## Ni2AuSn [I4/mmm], (101) surface, 13.2 Å film
PBEsol results
workfunction: 4.72 eV